Computed values

formula; space group; system; theory; result
Mn2PdNi3; P2/m; -; DFT (r2SCAN); "density of states within about 0.2 eV of the Fermi energy 0.513 states/eV per atom; spin polarization P close to the Fermi level -47.85 %; largest local magnetic moment (spin contribution) 3.713 μB"
titanium tantalum carbide (Ti4TaC5); I4/m, no. 87; at 5 GPa; HSEsol+SOC; density of states within about 0.2 eV of the Fermi energy 0.154 states/eV per atom
TaNbZn4Tl2 intermetallic; P4/mmm, no. 123; +1% biaxial strain in the (110) plane, other dimensions held; DFT (r2SCAN); "mean nearest-neighbor separation 2.896 Å; minimum first-shell coordination distance d_min of Ta 2.891 Å; largest Ta–ligand distance in the first coordination shell 2.944 Å"
YSeF; C2/m; -; DFT (r2SCAN); calculated electronic band gap 2.82 eV